Compound	Theory	Remark	Result
the gas-phase reaction AlH3(NEtMe2) → AlH(NEtMe2) + H2	ωB97M(2)//PBE0-D3(BJ)	not checked against measurements	enthalpy of activation at 298 K (one step) 280.4 kJ/mol
gas-phase protolysis Si(CH3)3(N(CH3)2) + HCl → SiCl(CH3)3 + HN(CH3)2	PW6B95-D3(BJ)//ωB97X-D3(BJ)	the same calculation in ωB97M-V missed its lab check on activation energies	enthalpic barrier at 298 K from infinitely separated reactants along the singlet reaction path 7.9 kJ/mol
addition reaction OsO4 + H2 → OsH(O)3(OH) in the gas phase	ωB97M-V//ωB97X-D3(BJ)	not checked against measurements	enthalpic barrier at 298 K from infinitely separated reactants along the singlet reaction path 229.7 kJ/mol
gas-phase reaction SiCl3OCH(CH3)2 → CH3CHCH2 + SiCl3OH	optB88-vdW//PBE0-D3(BJ)	the same calculation in ωB97M-V missed its lab check on main-group barriers	activation enthalpy at 298 K (one step) 188.7 kJ/mol